Computed values

With r²SCAN+rVV10, we obtain for a K (110)/LaPt$_{2}$ (110) junction a W$_{sep}$ of 0.947 J m⁻², a closest atomic contact across the interface of 3.23 Å and a contact potential difference Φ(K) − Φ(LaPt$_{2}$) of -1.03 eV.

With r²SCAN+rVV10, we obtain for a Na (111)/Ag (111) junction a W$_{sep}$ of 1.09 J m⁻², a closest atomic contact across the interface of 2.89 Å and a contact potential difference Φ(Na) − Φ(Ag) of -1.84 eV.